DFT results

CoSi2(111) (Si-terminated)/β-Si3N4(0001) CSL interface with Ni in place of Co, substituting on the most open Co site, one solute atom per 0.49 nm², matched at 4:1 surface cells, rotated by 0°, Si3N4 strained by -1.2% and -1.2%
functional: r2SCAN
remark: not checked against measurements; an idealized interface, with no sites tried inside the Si3N4; depends on the coverage, as the cell is narrow
segregation energy from substitutional solution in the CoSi2 bulk (negative when the solute is bound): -0.16 eV

P substituting for Co at the Σ3 (112)[1-10] symmetric tilt grain boundary in fluorite CoSi2, substituting for Co 2.0 Å from the boundary plane, one solute atom per 1.04 nm²
functional: r2SCAN
remark: not checked against measurements
segregation energy from substitutional solution in the CoSi2 bulk (negative when the solute is bound): 0.72 eV

S substituting for Co at the coincidence interface of Si-terminated CoSi2(111) with Ta-terminated WC-type TaN(0001), area per solute 0.86 nm², supercell with 7:12 surface cells, rotation angle 10.9°, in-plane strains in TaN of -2.2% and -2.2%
functional: r2SCAN
remark: not checked against measurements; an idealized interface, with no sites tried inside the TaN
E_seg at the most stable segregation site, relative to a substitutional site in bulk CoSi2 (negative if bound): 0.02 eV

P replacing Si at the CoSi2(111)/w-AlN(000-1) coincidence interface (Si-terminated CoSi2, N-terminated AlN), solute on an Si site 2.1 Å from the interface, one per 1.10 nm², 9:13 cell match, 13.9° rotation, AlN strain 0.7% and 0.7%
functional: r2SCAN
remark: not checked against measurements; an idealized interface, with no sites tried inside the AlN
segregation energy from substitutional solution in the CoSi2 bulk (negative when the solute is bound): -0.18 eV

tungsten substituted for silicon at the coincidence interface between silicon-terminated CoSi2(111) and ruthenium (0001), Γ = 1/0.86 atoms/nm², 7:13 interface supercell, twisted by 5.2°, Ru lattice strained 2% and 2%
functional: r2SCAN
remark: not checked against measurements; an idealized interface, with no sites tried inside the Ru
E_seg at the most stable segregation site, relative to a substitutional site in bulk CoSi2 (negative if bound): 0.00 eV